DFT results

r2SCAN+rVV10 run on orthorhombic AsK3Se4 in Pnma finished: bulk modulus K = 18 GPa